Simulation summary

I5 In4 Na1 (R-3m) by r²SCAN -> compression modulus 16 GPa
Hg1 Na2 S1 Se3 Si1 (Cm) by MACE-MPA-0 (machine-learned potential) -> compression modulus 24 GPa
Pb1 Sr1 Te4 Zn2 (P2/m) by GGA-PBEsol -> compression modulus 48 GPa
Al1 Mo3 (Fm-3m) by EAM (force field) -> compression modulus 172 GPa
Ge2 Ir1 Y1 (Cmcm) by GGA-PBEsol -> compression modulus 122 GPa
Ca1 Ge4 La1 Ni4 (P4/mmm) by GGA-PBEsol -> compression modulus 109 GPa
Bi1 Na2 S2 Sc1 Se2 (P2/m) by PET-MAD-S 1.6 (machine-learned potential) -> compression modulus 42 GPa
Ag8 Ni1 (I4/mmm) by PET-OMat-S (machine-learned potential) -> compression modulus 96 GPa
body-centered cubic Sr by vdW-DF2 -> compression modulus 17 GPa [experiment: Sr (fcc, Fm-3m): bulk modulus = 12 GPa]
Lu1 Sc1 Se4 Tl2 (P2/m) by GGA-PBEsol -> compression modulus 48 GPa
Au1 Cs4 O2 Rb1 S1 (P4/mmm) by AM05 -> compression modulus 23 GPa
Hf1 N1 W2 (P4/nmm) by PET-OMAD-S (machine-learned potential) -> compression modulus 274 GPa